First-principles data

HSE06 run on tetragonal As2PdU [P4/nmm] (remark: doubtful) finished: cell volume per atom = 19 Å³/atom